Simulation summary

Calculations on layered hexagonal (held flat) ZnO with Li on 4.17% of the cation sites and B on 4.17% of the cation sites (stress-free, one quasi-random Zn44Li2B2O48 cell) with r²SCAN+rVV10 yield an average effective coordination number of O of 3.7 and a mean interatomic distance from O to its bonded neighbors of 1.918 angstrom.

With DFT-LDA, we obtain for Zn/Sb co-substituted anatase TiO₂ with 1 Zn and 2 Sb on the Ti sublattice per 16 f.u. (most stable configuration found, cell and ions fully relaxed, C2 symmetry, ideal anatase axes (a ≤ b), single-domain response at fixed strain, T = 0 K) (remark: the same calculation in r2SCAN+rVV10 missed its lab check) an isotropic average of the static dielectric tensor of 34.9, an εs along a of 41.1, a static permittivity in the b direction of 41.1 and a static relative permittivity along the c axis of 22.6.

With PBEsol on HSE06 geometries, we obtain for a complex of C substituting for O and N substituting for O in hafnia (HfO₂) in Pca2₁, orthorhombic (charge 0, spin 1/2, on the O site with 4 Hf at a mean 2.18 Å and the O site with 4 Hf at a mean 2.18 Å, about C1 symmetry, nucleus: Hf with 6 O at 2.02 to 2.22 Å and 1 N at 2.41 Å, 3.62 Å from the atom with the most spin) (remark: the electron may be partly the host's own; the isotropic part lacks core polarization) a ¹⁷⁷Hf Fermi contact hyperfine interaction of 37.2 MHz and an axial part (A∥ − A_iso)/2 of the ¹⁷⁷Hf hyperfine tensor of 2.23 MHz.

Calculations on an isolated 1.13 nm thick (112) slab of niobium arsenide (NbAs) in I4₁md, tetragonal (10 atomic planes, asymmetric terminations, Nb-terminated upper surface with an ordered array of 3.2 F adatoms per nm², 300 K, current parallel to [111̄]) with PBEsol on rescaled r²SCAN geometries (remark: not checked against measurements; functionals differ widely on its moments) yield a ballistic conductance per unit width for a Fermi level shift of -0.2 eV of 1.87 G₀/nm, a ballistic conductance per unit width for a Fermi level shift of -0.1 eV of 2.57 G₀/nm, a ballistic conductance per unit width for a Fermi level shift of +0.1 eV of 2.87 G₀/nm and a ballistic conductance per unit width for a Fermi level shift of +0.2 eV of 2.74 G₀/nm.

Calculations on O absorbed interstitially just beneath the NiSi(010) surface with Ni/Si termination (b<a<c axes, O at 1.7 atoms per nm², lowest-energy site in the 0–2.15 Å depth range) with r²SCAN+rVV10 on rescaled rev-vdW-DF2 geometries (remark: the same calculation in rev-vdW-DF2 missed its lab check on pure metals) yield an absorption energy E_abs (O from gaseous H₂O minus H₂, negative values exothermic) of 1.84 eV and an E_rel with respect to O_ads of 3.11 eV.

Calculations on an ordered monolayer of the carboxylic acid C8H8O2 (R-COOH → RCOO* + ½ H2, R = benzyl) on pristine (110) facet of W (4.72 molecules/nm², 2 per cell) with BEEF-vdW on rev-vdW-DF2 geometries (remark: not checked against measurements) yield a substrate work function before coating of 5.06 eV.

Calculations on a short-circuited RuO₂(100)/Hf₀.₅Zr₀.₅O₂(001)/RuO₂(100) capacitor with a polar Pca2_1 film and O-terminated electrodes (8 cation planes thick, ordered alloy, rutile RuO2 strained to fit the film, abrupt single-domain model, polarization counted from cubic fluorite, with 1 O removed for each outermost cation at its top interface, polarized toward the top interface) with HSE06 band edges on the r²SCAN+rVV10 line-up (remark: this method missed its lab check; an electrode reconstructed) yield an n-type SBH (polarization away from the interface) of 3.97 eV, an electron Schottky barrier height with polarization pointing toward the interface of 2.79 eV, a Schottky barrier for holes ΦBp (P away from the contact) of 1.81 eV and a hole Schottky barrier height with polarization pointing toward the interface of 3.00 eV.

With PBE0-D3(BJ)/SMD//B3LYP-D4, we obtain for Si-O scission by HOAc (aqueous, SiO₂ modeled as the cluster SiF₃-OSi(OH)₃) (microsolvated by 3 extra waters, 1 mol/L etchant, associative route) (remark: this method missed its lab check) a ΔG(separated reactants → product complex) at 25 °C of 32.2 kJ/mol.

With rev-vdW-DF2, we obtain for the band of the torsion of OH bonded to Si (mixed with the antisymmetric Ru-C stretch of C bonded to O and Ru; one mode per cell) at the reacting site after the step Ru(chd)(CO)3 → Ru(chd)(CO)2* + CO (chd = 1,3-cyclohexadiene) on alpha-cristobalite SiO₂ (101) surface carrying 4.9 × 10¹⁴ single silanols/cm² (cell area 1.6 nm²) (remark: not checked against measurements; the product may have lower forms) an integrated IR absorption intensity per cell, polarised along the surface normal of 1.7 km/mol.

Calculations on the band of the rock of CH3 bonded to N (the higher in wavenumber of 2 such; 4 modes per cell) at the reacting site after the step Hf(NMe2)4 → Hf(NMe2)3* + NMe2* on bare AlN(101̄0) surface (cell area 0.9 nm²) with rev-vdW-DF2 (remark: not checked against measurements; the product may have lower forms) yield an integrated IR absorption intensity per cell, polarised along the surface normal of 31 km/mol.

Calculations on the gas-phase ion-pair formation e⁻ + Pt(MeCp)Me → PtMe⁻ + MeCp⁺ + e⁻ with CCSD(T)//ωB97X-D3(BJ) (remark: not checked against measurements; a ground state's spin is unsure) yield a thermochemical threshold at 0 K of 9.08 eV.

Calculations on N out-diffusion at Sc-terminated ScSi(010) (a, b, c with c < a < b, 5.2 atoms of N per nm² adsorbed (3 per cell), weakest-bound atom's move from its most favourable site 2.15–4.3 Å below the surface to its most favourable site at most 2.15 Å below, the others remaining on the surface) with RPBE + harmonic transition-state theory on rescaled rev-vdW-DF2 geometries and vibrations (remark: not checked against measurements) yield a common logarithm of the first-order rate constant (s⁻¹) at 200 °C of 0.4, a common logarithm of the first-order rate constant (s⁻¹) at 300 °C of 2.6 and a common logarithm of the first-order rate constant (s⁻¹) at 400 °C of 4.1.